| Crystal | Symmetry | Functional | Remark | Net magnetic moment [μB/atom] |
|---|---|---|---|---|
| AlZn | P6₃/mmc | DFT (r2SCAN) | - | 0.00 |
| Mg₂Pr | P4/nmm | DFT (r2SCAN) | 4f moments left out; the magnetic order is undecided | 0.04 |
| B₂Ba₂O₆Zn | R3̄m | DFT (r2SCAN) | - | 0.00 |
| BCo₅Si₂ | I4/mcm | DFT (r2SCAN) | - | 0.65 |
| BiHLi₃S₄ | P6̄m2 | r2SCAN+rVV10 | - | 0.00 |
| BiBO3 | R-3c | r2SCAN+rVV10 | - | 0.00 |
| CsCl-type LaZn | - | DFT-PBE | - | 0.00 |
| BiSn₅U₂ | Pmmm | DFT (r2SCAN) | - | 0.00 |
| BaSSe | Cc | DFT (r2SCAN) | - | 0.00 |
| H₂K₂O₅Te | P1̄ | DFT (r2SCAN) | - | 0.00 |
| Ag3VS4 | Pmn21 | DFT (r2SCAN) | - | 0.00 |
| LiPbPtY | F4̄3m | DFT (r2SCAN) | - | 0.00 |
| Pt2Ga3 | P-3m1 | r2SCAN+rVV10 | - | 0.00 |
| Au₂MgS₂ | P4₁2₁2 | DFT (r2SCAN) | - | 0.00 |
| CaZn₂ | Imma | DFT (r2SCAN) | - | 0.00 |
| Pb₄Pt | P4/nbm | DFT (r2SCAN) | - | 0.00 |
| PtSe | R-3m | r2SCAN+rVV10 | - | 0.00 |
| NaCl-type ytterbium monoselenide | - | r2SCAN+rVV10 | - | 0.00 |
| Cd2GeS4 | I-4 | DFT (r2SCAN) | - | 0.00 |
| GeSnZr | P4/nmm | r2SCAN+rVV10 | - | 0.00 |
| BiAs | R3m | r2SCAN+rVV10 | - | 0.00 |
| CuGaGe₂La | I4mm | DFT (LDA) | - | 0.00 |
| MoReSi₃ | P4/nmm | DFT (r2SCAN) | - | 0.00 |
| Ni3Sb | Pmmn | DFT (r2SCAN) | - | 0.00 |